Calculated properties

MACE-MPA-0 (machine-learned potential) gives CdO4Se (space group Pmn21) a volume of 14.3 Å³/atom.